| Crystal | Space group | System | Functional | E_vac − E_VBM [eV] |
|---|---|---|---|---|
| Ir2SbAsS2(001) surface | P2_1 | 17.7 Å slab | DFT (PBEsol) | 5.00 |